{"formula": "cubic Cs2ZnPdF6", "sg": "Fm-3m", "xc": "r2SCAN meta-GGA", "magnitude of CQ(Zn) [MHz]": 0.377, "highest Zn NQR frequency [MHz]": 0.113, "principal EFG component Vzz at the F site [×10²¹ V/m²]": 13.0, "ηQ(F)": 0.00}
{"formula": "tetragonal LaIrCuSi2", "sg": "I-4m2", "xc": "r2SCAN meta-GGA", "magnitude of CQ(Cu) [MHz]": 13.7, "highest Cu NQR frequency [MHz]": 6.85, "principal EFG component Vzz at the Si site [×10²¹ V/m²]": -2.42, "ηQ(Si)": 0.81}